Calculated properties

| formula | symmetry | system | method | remark | result |
|---|---|---|---|---|---|
| C | Fd-3m | Te on C's site, charge +1, 1 unpaired electron, no free-carrier scattering, 1e20 defects/cm³ | PBEsol (partly with r2SCAN force constants) + T-matrix and Boltzmann transport | the same calculation in r2SCAN missed its lab check on dopants that give free carriers; leaves out scattering by the defect's spin or reorientation; from a small supercell, whose images affect the defect strongly | average inverse relaxation time for phonon-defect scattering at 4 THz 300 ns⁻¹; average inverse relaxation time for phonon-defect scattering at 6 THz 390 ns⁻¹; average inverse relaxation time for phonon-defect scattering at 8 THz 120 ns⁻¹; average inverse relaxation time for phonon-defect scattering at 12 THz 120 ns⁻¹; average inverse relaxation time for phonon-defect scattering at 16 THz 160 ns⁻¹; average inverse relaxation time for phonon-defect scattering at 24 THz 140 ns⁻¹ |
| VN | P-6m2 | solute Si atoms, rich limits set by the pure elements or spontaneous vacancies, ignoring other compounds | RPBE on r2SCAN geometries | not checked against measurements | activation energy for interstitial diffusion at equilibrium under V-rich conditions, referenced to the most stable site 6.40 eV; activation energy for interstitial diffusion at equilibrium under N-rich conditions, referenced to the most stable site 8.35 eV |
| bare (110) face of W | - | one impact of a neutral 75 eV Ar atom, incident along the normal, aimed at a point 0.1 Å from the middle of the widest gap between the top atoms, on a line that passes 1.57 Å from W at the top and 1.73 Å from W at the top, slab at 0 K, depths below the host's highest atom, negative above it | r2SCAN molecular dynamics | one trajectory, not a mean | depth of the incident particle at 319.7 fs -4.38 Å |
| SiH3N(CH3)2* on PF3-precovered Ni-terminated δ-Ni2Si(100) (cell axes ordered b < a < c, 2.9 PF3 per nm²) | - | 1.05 nm² cell | rev-vdW-DF2 | the layer rearranges into a higher form than its reference, and a lower one may exist; an adsorbed state may be short-lived; it may split as it lands | maximum Si-H bond length within the adsorbate 1.75 Å |
| amorphous In-Ga-O with In:Ga = 1:5 | - | O atom (bonded to 1 In and 2 Ga; 3.61 Å from the defect) at an O vacancy with two H 3.9 and 4.1 Å away (charge 0; as two H on metals; the missing O was bonded to 3 Ga; the metals nearest to the vacant site are Ga at 2.1 Å, Ga at 2.1 Å, Ga at 2.8 Å, Ga at 2.9 Å and Ga at 2.9 Å) | r²SCAN | not checked against measurements; a learned potential made the glass; includes a lasting rearrangement of the glass; with the core hole its sign may differ | initial-state contribution to the O 1s binding energy shift from the average over O atoms in the defect-free film -0.51 eV; O 1s binding energy shift in the initial-state approximation, relative to the same atom without the defect -0.23 eV |
| ordered GeSe0.25S0.75 | P-1 | Sc_Ge center, an ordered alloy, on the 2i site with 3 S neighbours at a mean 2.44 Å | r2SCAN+rVV10 | - | nearest-neighbor Sc-S distance (charge state +1) 2.52 Å; displacement of Sc from the lattice site in charge state +1 0.37 Å |
| gaseous AlMe(vinyl) | - | name: methyl(vinyl)aluminium | binary-encounter-Bethe (BEB) theory on G0W0 levels//ωB97X-D3(BJ) | not checked against measurements | total EI cross section (50 eV) 12.1 Å²; total EI cross section (70 eV) 12.3 Å²; total EI cross section (100 eV) 11.6 Å²; total EI cross section (200 eV) 8.74 Å²; total EI cross section (500 eV) 4.95 Å²; total EI cross section (1000 eV) 2.96 Å² |
| diamond cubic Si | Fd-3m | Sn_Si-F_i pair, net spin 0 μB at charge +1 and 1 μB at charge 0, in a metastable form at charge +1 | r²SCAN | it has rearranged away from the named sites; one charge is never the lowest (negative U); the pair isn't bound at some charges; this method missed its lab check | transition level ε(+/0) measured from the VBM 0.70 eV; transition level ε(+/0) measured down from the CBM 0.08 eV |
| CH3CH2I* dissociation into C2H5* + I* on the Rh(111) surface at an acac coverage of 1.9 nm⁻² | - | 1.57 nm² cell, acac: acetylacetonate | r2SCAN+rVV10//rev-vdW-DF2 | not checked against measurements; the slab's lower magnetic state isn't used | reaction energy at infinite separation of the adsorbed species -1.65 eV |
| MoOCl4 adsorbate on a bare germanium (100) substrate, p(2×2) buckled-dimer surface | - | coverage 0.78 per nm², intact | r2SCAN+rVV10 | at best metastable, as a reacted form is lower in r2SCAN+rVV10 | shortest adsorbate–surface Cl–Ge distance 2.39 Å; largest change in Mo–Cl bond distance upon adsorption 0.215 Å; largest change in Mo–O bond distance upon adsorption -0.017 Å |
| first intermediate on the water route, promoted by NH3, for aqueous cleavage of the Ge–Si bond of Ge(SiH3)2(OH)–SiH3 (cluster model of SiGe) | - | 3 further explicit waters, etchant at 1 mol/L, associative path; at this point: adduct | B3LYP-D4/C-PCM | - | distance between the central Ge and the leaving Si 2.386 Å |
| added Co atom in a-Y2O3 | - | Fermi level at mid-gap | r2SCAN+rVV10 on r2SCAN geometries | not checked against measurements; a learned potential made the glass | equilibrium charge state 1 e |
| rhombohedral LaAlO3 | R-3c | Ca on La's site next to F on O's site, in its lowest form at each charge | DD-r2SCAN | not checked against measurements | transition level ε(+/0) measured from the VBM 0.54 eV |
| interstitial Zr in a-SiCN:H with 39 at.% H | - | Fermi level at mid-gap | r2SCAN+rVV10 on r2SCAN geometries | not checked against measurements; the glass is a bond-switching model; no lower charge was tried | equilibrium charge state 0.00 e |
| a-InGaZnO (In:Ga:Zn = 5:1:6) | - | O atom (bonded to 1 In, 1 Ga and 2 Zn at 1.88 to 2.23 Å), defect-free, quenched sample 5 | r²SCAN | such values missed their lab check; a learned potential made the glass | ¹⁷O C_Q 1.79 MHz; quadrupolar asymmetry parameter η_Q 0.75 |
| TiTaN2 | I41/amd | Pd_i center, an ordered alloy | PBEsol on r2SCAN geometries | not checked against measurements | solution energy of Pd relative to bulk Pd 9.05 eV |